Calculated properties

Ag2AuIn6Pd in #3 was studied in optB86b-vdW (remark: doubtful: the k-mesh, or the interpolation on it, may be too coarse), where its density of states within about 0.2 eV of the Fermi level equals 0.364 states/eV per atom.

AlSeZr3 in #63 was studied in PBEsol, where its elastic Debye temperature equals 357.1 K.